Task: estimate the r2SCAN+rVV10 result for the reaction SiMe3(NMe2) → SiMe3* + NMe2* (with further changes of bonds; SiMe3(NMe2) = (dimethylamino)trimethylsilane) on hydroxylated (-111) surface of monoclinic HfO2 with terminal and bridging OH coverages of 2.3 and 2.3 nm⁻², respectively (1.31 nm² cell).
Answer: QTAIM charge of the reacting Hf atom at the transition state 2.73 e, QTAIM charge of the reacting O atom at the transition state -1.35 e, QTAIM charge of the reacting Si atom at the transition state 2.95 e and QTAIM charge of the reacting N atom at the transition state -1.35 e

Task: estimate the r2SCAN+rVV10 result for the reaction O-H* + O-HfI3* → (O)2HfI2* + HI (later ligand exchange; following O-H* + HfI4 → O-HfI3* + HI; the grafted Hf is bonded to one O and one OH of the surface) on amorphous SiO2 with 4.1 OH/nm² (1.45 nm² cell) (remark: one patch of a glass that a learned potential made).
Answer: q_B(reacting Hf, TS) 2.37 e and q_B(reacting I, TS) -0.29 e